Calculations on HfW2CN2 (P3m1) (at 2 GPa) with r²SCAN yield a cell volume per atom of 12.9 Å3/atom.
Calculations on trigonal Pt2AgCuAl12 (P3m1) (at p = 20 GPa) with r²SCAN yield a cell volume per atom of 14.1 Å3/atom.